Calculated properties

compound  space group  theory  remark  E_ads(COOH) − E_ads(HCOO) (RPBE) [eV]
orthorhombic Y-Cu-In compound YCu6In6  Immm, #71  RPBE  +0.88 eV on another face  1.454